Computed values

Q: What does r2SCAN meta-GGA give for Ti8CN7 in Fm-3m (no spin)?
A: The calculated density is 5.36 g/cm^3, the E_coh per atom is 6.75 eV/atom and the DOS(EF) is 0.381 per eV per atom.

Task: estimate the PBE0 result for K4Hf5O12 in P-3m1.
Answer: electronic band gap at the PBE0 level 5.46 eV

Q: What does r2SCAN meta-GGA give for Rb3Nb(O2)4 in I-42m?
A: The self-trapped hole level depth is 2.56 eV, the stabilisation energy of the self-trapped hole relative to the delocalised hole is 1.18 eV and the depth of the self-trapped hole level on O is 2.56 eV.

Q: What does r2SCAN meta-GGA give for VTc in Pm-3m?
A: The lowest formation energy of an AB + BA antisite defect pair is 1.26 eV.

Q: What does r2SCAN+rVV10 give for BiK3Se3 in P2_13, no. 198?
A: The calculated density is 4.12 g/cm^3, the energy relative to the most stable decomposition products is -43 meV/atom and the E_coh per atom is 3.04 eV/atom.

Task: estimate the r2SCAN meta-GGA result for inverse Heusler RuMn2Si.
Answer: lowest formation energy of an AB + BA antisite defect pair -0.12 eV

Task: estimate the r2SCAN, against HSE06's band edges result for interstitial Ni in BaMgO2 in P3121.
Answer: donor ionisation energy (EC − ED) 1.75 eV and depth of the defect's deepest level from the nearer band edge 1.92 eV

Q: What does a hydrogen-like model (on r2SCAN's band mass) give for a Cu interstitial defect (Cu_{i}) in Ag3NSeO3 in R3c, no. 161 (remark: a hydrogen-like estimate)?
A: The donor ionisation energy (EC − ED) is 0.08 eV and the depth of the defect's deepest level from the nearer band edge is 0.08 eV.